DFT results

Cs3K9Zn2Se8 in Cm by PBE (remark: doubtful) -> directional harmonic mean hole mass ⟨1/mh*⟩⁻¹ 2.526 m0
ZnCd2F2Br4 in I4/mmm, No. 139 by PBEsol (remark: doubtful) -> directional harmonic mean hole mass ⟨1/mh*⟩⁻¹ 0.583 m0